[r2SCAN+rVV10] TiSn3O8 (P2): bulk modulus B0 = 211 GPa
[r2SCAN] Co8Fe6NaSb2 (P4/mmm, #123): weighted surface energy of the Wulff shape = 0.68 J/m², area fraction of the dominant facet family in the Wulff shape = 75 %, flatness of the equilibrium crystal shape = 5.87, elongation of the Wulff polyhedron = 1, Wulff shape sphericity Ψ = 0.58, E_f of a 5 nm nanoparticle = -0.018 eV atom⁻¹
[r2SCAN] BeLiMgScSe5Zn (Pc, #7): enthalpy of formation = -1.3 eV atom⁻¹
[r2SCAN] In2MoO6 (P321, #150): enthalpy of formation = -1.9 eV atom⁻¹